Crystal & Space group & Case & Theory & Remark & Result \\
\hline
Mn₂AlO₂F₃ & P-1, #2 & - & r²SCAN+U & - & net magnetization 0.00 μB/atom \\
YMn₃AlGe & P-6m2, #187 & - & r²SCAN & - & maximum atomic magnetic moment μ_max 3.54 Bohr magnetons; magnetization 0.00 T; absolute spin polarisation at the Fermi level 0.00 %; energy gain of the FM state over the most stable alternative spin configuration -51 meV per magnetic atom \\
CuGaVO₅ & Pnma, #62 & - & r²SCAN+U & - & formation energy from the elements -1.88 eV per atom \\
Li₂AcV₂O₆ & P4/mmm, #123 & - & r²SCAN & - & theoretical density 6.07 g/cc; energy relative to competing phases 88 meV/atom; cohesive energy of the solid 5.81 eV per atom; DOS at the Fermi level 0.29 per eV per atom \\
HfSnGeO₆ & P321, #150 & non-spin-polarized & r²SCAN+U+rVV10 & - & average volume per atom 11.1 Å³/atom \\
tritin tetroxide & P2₁/c, #14 & - & r²SCAN+U+rVV10 & - & formation energy from the elements -1.68 eV per atom \\
α-molybdenum disilicide & - & - & GGA-PBEsol & - & net magnetization 0.00 μB/atom \\
nickel trifluoride & C2/c, #15 & - & a test of r²SCAN+U's magnetic order (no splitting calculated) & not an altermagnet & HSE06 mean altermagnetic band splitting 0.000 eV \\
Fr₂SrCdAt₆ & P-3m1, #164 & - & r²SCAN+rVV10 & - & average volume per atom 48.4 Å³/atom \\
CaNi₅N₄ & P4/mmm, #123 & - & r²SCAN & - & maximum atomic magnetic moment μ_max 0.35 Bohr magnetons; magnetization 0.00 T; absolute spin polarisation at the Fermi level 0.00 %; energy gain of the FM state over the most stable alternative spin configuration -5 meV per magnetic atom \\
BiOSe₂ & P-1, #2 & non-spin-polarized & r²SCAN+rVV10 & - & formation energy from the elements -0.65 eV per atom \\
BaHg₂(AsO₄)₂ & P2₁/c, #14 & - & HSE & - & calculated minimum direct energy gap 3.29 eV \\
Sr7V8O24 & Pm-3m & double counting: following, bands: pbesol, kelvin: 600 & PBEsol+DMFT at 600 K, paramagnetic & - & DMFT gap in the paramagnetic phase 0.0 eV; DMFT quasiparticle mass enhancement m*/mb 1.45; DMFT Sommerfeld coefficient per mole of formula units 45.3 mJ/(mol K²); largest dynamically screened local magnetic moment along a single axis in the paramagnetic phase (DMFT) 0.23 Bohr magnetons; largest equal-time local moment ⟨m_z²⟩^(1/2) from dynamical mean-field theory (DMFT) 1.53 Bohr magnetons \\
Tl₂Sb₂Te & R-3m, #166 & - & r²SCAN+rVV10 & - & net magnetization 0.00 μB/atom \\
Nb₃Ga₂ & P4/mbm, #127 & - & r²SCAN & - & exothermicity of the H₂ uptake reaction 0.25 eV per molecule; first-step H₂ uptake by mass 0.96 % \\
AlSnTaO₆ & P2₁, #4 & - & r²SCAN+rVV10 & - & average volume per atom 10.6 Å³/atom \\